Calculated properties

crystal, space group, method, remark, ΔE_mix vs. Fm-3m CsH and Fm-3m RbH [meV/atom]
cubic Rb3CsH4, Pm-3m, DFT-PBE, doubtful: it includes the strain energy of another functional's geometry, 8.71